Calculated properties

1. Cu4TeSe5 (Pmmn): r2SCAN meta-GGA lattice constant a 7.716 Å, lattice constant b 8.280 Å, lattice constant c 6.563 Å
2. niggliite (SnPt), Si_Pt defect, 1 of 16 replaced: r2SCAN-L (remark: doubtful: it includes the strain energy of another functional's geometry) substitution energy 2.2 eV